Calculated properties

1. MnCr2O8 in P-3: r2SCAN+U+rVV10 mass density 3.36 g/cc, formation energy with respect to competing phases 99 meV/atom